Computed values

Q: What does HSE06 give for tetragonal Ni8B3C [P422] (remark: doubtful: the cell and its end members may not have kept one structure)?
A: The mixing energy relative to Ni2B and Ni2C in the I4/mcm structure is 9.308 meV per atom.